Calculated properties

Q: What does DFT-LDA give for YCu2Sn2 [P4/nmm] (+2% biaxial strain in the (001) plane, other dimensions held) (remark: doubtful)?
A: The density of states within about 0.2 eV of the Fermi level is 0.336 states/eV per atom.

Task: estimate the r²SCAN result for cubic MnPtPdCu [F-43m] (remark: not the ground state).
Answer: density of states within about 0.2 eV of the Fermi level 0.229 states/eV per atom, mean Fermi velocity 8.015 10⁵ m/s, spin polarisation near the Fermi level -1.28 % and largest spin moment on one atom 4.067 μB

Task: estimate the r²SCAN result for orthorhombic ScCo₂Ga [Cmcm] (using the ScPt₂Ga cell parameters).
Answer: density of states within about 0.2 eV of the Fermi level 0.552 states/eV per atom, spin polarisation near the Fermi level 0.39 % and largest spin moment on one atom 1.542 μB

Q: What does r²SCAN give for hexagonal BaAu₃Cu₂ [P6/mmm]?
A: The density of states within about 0.2 eV of the Fermi level is 0.463 states/eV per atom, the shear modulus (Hill average) is 22.30 GPa, the Young's modulus (Hill average) is 61.78 GPa, the elastic constant C11 is 101.0 GPa, the elastic constant C12 is 73.51 GPa and the elastic constant C13 is 82.25 GPa.

Task: estimate the WC result for tetragonal Mn₄CoAl₅ [P4/mmm].
Answer: density of states within about 0.2 eV of the Fermi level 0.484 states/eV per atom, spin polarisation near the Fermi level -30.01 % and largest spin moment on one atom 2.407 μB

Task: estimate the r²SCAN result for tetragonal Au₅Al [P4/mmm] (under biaxial strain of +0.8% in the (001) plane).
Answer: density of states within about 0.2 eV of the Fermi level 0.278 states/eV per atom, energy relative to the unstrained cell 0.743 meV/atom and mean in-plane stress, positive in tension 0.989 GPa

Q: What does GGA-PBEsol give for Ti3MoSi4 [Pmmm] (+1.5% biaxial strain in the (001) plane)?
A: The density of states within about 0.2 eV of the Fermi level is 0.619 states/eV per atom, the energy relative to the unstrained cell is 3.248 meV/atom and the mean in-plane stress, positive in tension is 2.524 GPa.

Task: estimate the vdW-DF result for monoclinic La₂V₂Si₃ [C2/m].
Answer: density of states within about 0.2 eV of the Fermi level 0.939 states/eV per atom

Task: estimate the MS2 result for hexagonal Pt₂Ge [P6₃/mmc].
Answer: density of states within about 0.2 eV of the Fermi level 0.457 states/eV per atom

Q: What does r²SCAN give for Ti3HfCN3 [P4/mmm] (+1.5% uniaxial strain along [110])?
A: The density of states within about 0.2 eV of the Fermi level is 0.383 states/eV per atom, the energy relative to the unstrained cell is 3.418 meV/atom and the uniaxial stress, positive in tension is 6.881 GPa.

Q: What does MVS give for tetragonal CrMn₂AuN [P4/mmm]?
A: The density of states within about 0.2 eV of the Fermi level is 0.357 states/eV per atom, the spin polarisation near the Fermi level is 19.31 % and the largest spin moment on one atom is 3.533 μB.

Task: estimate the SCAN result for monoclinic MnCrB₈ [P2/m].
Answer: density of states within about 0.2 eV of the Fermi level 0.095 states/eV per atom, spin polarisation near the Fermi level 11.88 % and largest spin moment on one atom 0.761 μB

Task: estimate the PBEsol+SOC result for tetragonal HfPd₂Co [P4/mmm].
Answer: density of states within about 0.2 eV of the Fermi level 0.706 states/eV per atom, largest spin moment on one atom 0.822 μB and largest orbital moment on one atom, in size 0.055 μB

Q: What does BEEF-vdW give for cubic CrRu₃ [Pm-3m] (under uniaxial strain of +0.8% in the [001] direction)?
A: The density of states within about 0.2 eV of the Fermi level is 1.159 states/eV per atom, the mean Fermi velocity is 4.173 10⁵ m/s, the energy relative to the unstrained cell is 0.737 meV/atom and the uniaxial stress, positive in tension is 2.095 GPa.

Q: What does PBEsol+SOC give for hexagonal HoSeH [P-6m2] (remark: not the ground state)?
A: The density of states within about 0.2 eV of the Fermi level is 1.362 states/eV per atom, the largest spin moment on one atom is 3.662 μB and the largest orbital moment on one atom, in size is 4.047 μB.

Q: What does GGA-PBEsol give for orthorhombic Mn₃Ga₂Si [Cmmm]?
A: The density of states within about 0.2 eV of the Fermi level is 0.562 states/eV per atom, the spin polarisation near the Fermi level is -38.95 %, the shear modulus (Hill average) is 75.51 GPa, the Young's modulus (Hill average) is 196.7 GPa, the largest spin moment on one atom is 2.180 μB and the Poisson's ratio (Hill average) is 0.302.